{"formula": "Zr4Fe5Al", "sg": "P4/mmm", "xc": "r²SCAN", "Fe–Fe nearest-neighbor distance [Å]": 2.37, "distance between the nearest iron and aluminum atoms [Å]": 2.56, "distance between the nearest zirconium and iron atoms [Å]": 2.74}
{"formula": "tetragonal Cl6K2Sn", "xc": "r2SCAN+rVV10", "distance between the nearest tin and chlorine atoms [Å]": 2.44, "distance between the nearest potassium and chlorine atoms [Å]": 3.25}
{"formula": "hexagonal O6Sb2Sr", "sg": "P6_3/mcm", "xc": "r²SCAN", "distance between the nearest antimony and oxygen atoms [Å]": 1.99, "distance between the nearest strontium and oxygen atoms [Å]": 2.56}
{"formula": "rhombohedral NiO24P6Ti4", "sg": "R-3", "xc": "r2SCAN+U", "distance between the nearest phosphorus and oxygen atoms [Å]": 1.51, "distance between the nearest titanium and oxygen atoms [Å]": 1.86, "distance between the nearest nickel and oxygen atoms [Å]": 2.13}
{"formula": "TiFeNiPt", "sg": "Pmmm", "xc": "r²SCAN", "distance between the nearest nickel and platinum atoms [Å]": 2.63, "distance between the nearest titanium and iron atoms [Å]": 2.63}
{"formula": "monoclinic O4PTlZn", "sg": "P2_1", "xc": "r²SCAN", "distance between the nearest phosphorus and oxygen atoms [Å]": 1.54, "distance between the nearest zinc and oxygen atoms [Å]": 1.93, "distance between the nearest thallium and oxygen atoms [Å]": 2.75}
{"formula": "rhombohedral CuF6Os", "sg": "R-3", "xc": "r²SCAN", "distance between the nearest osmium and fluorine atoms [Å]": 1.92, "distance between the nearest copper and fluorine atoms [Å]": 2.07}
{"formula": "hexagonal In3RuSc2", "sg": "P6_3/mmc", "xc": "r²SCAN", "distance between the nearest ruthenium and indium atoms [Å]": 2.76, "distance between the nearest scandium and indium atoms [Å]": 3.14}
{"formula": "NaGeO(PO4)", "sg": "C2/c", "xc": "r²SCAN", "distance between the nearest phosphorus and oxygen atoms [Å]": 1.54, "distance between the nearest germanium and oxygen atoms [Å]": 1.77, "distance between the nearest sodium and oxygen atoms [Å]": 2.19}
{"formula": "monoclinic Ca2O8Tc3", "sg": "C2/m", "xc": "r²SCAN", "distance between the nearest technetium and oxygen atoms [Å]": 1.96, "distance between the nearest calcium and oxygen atoms [Å]": 2.28}
{"formula": "cubic AgCs2F6Sc", "sg": "Fm-3m", "xc": "r²SCAN", "distance between the nearest scandium and fluorine atoms [Å]": 2.02, "distance between the nearest silver and fluorine atoms [Å]": 2.46, "distance between the nearest cesium and fluorine atoms [Å]": 3.18}
{"formula": "hexagonal AsCNbTi", "sg": "P-6m2", "xc": "r²SCAN", "distance between the nearest titanium and carbon atoms [Å]": 2.18, "distance between the nearest niobium and carbon atoms [Å]": 2.24, "distance between the nearest titanium and arsenic atoms [Å]": 2.60, "distance between the nearest niobium and arsenic atoms [Å]": 2.65}
{"formula": "monoclinic P2Rb4S6", "sg": "P2_1/c", "xc": "r2SCAN+rVV10", "distance between the nearest phosphorus and sulfur atoms [Å]": 2.01, "distance between the nearest rubidium and sulfur atoms [Å]": 3.22}
{"formula": "Ba2Ag2Te3", "sg": "C2/m", "xc": "r2SCAN+rVV10", "distance between the nearest silver and tellurium atoms [Å]": 2.87, "distance between the nearest barium and tellurium atoms [Å]": 3.40}
{"formula": "GaMo3Se3", "sg": "P63/m", "xc": "r²SCAN", "distance between the nearest molybdenum and selenium atoms [Å]": 2.62, "distance between the nearest gallium and selenium atoms [Å]": 3.26}
{"formula": "monoclinic Mn10N8Zn", "sg": "C2/m", "xc": "r²SCAN", "distance between the nearest manganese and nitrogen atoms [Å]": 1.97, "distance between the nearest zinc and nitrogen atoms [Å]": 2.10}